Simulation summary

r2SCAN+U gives NaV2O4 [Ama2] (element: Na) a mean Na extraction potential from full to zero Na content of 3.10 V.
r2SCAN+U predicts that NaLaNiRuO6 [P21] (element: Na) has a mean Na extraction potential from full to zero Na content of 3.71 V.